Computed values

crystal, system, theory, remark, "transition-state energy relative to that on the clean surface, both referenced to the gas phase [eV]"
CH₃CH(CH₃)OH(ads) → CH₃CH(CH₂)OH(ads) + H(ads) on Me-amd-precovered (2.5 nm⁻²) Ir(111), "1.61 nm² cell, Me-amd: N,N'-dimethylacetamidinate", optB88-vdW//rev-vdW-DF2, the same calculation in rev-vdW-DF2 missed its lab check on clean surfaces' barriers; it binds differently on the clean surface; the clean surface's cell may differ in width, 0.35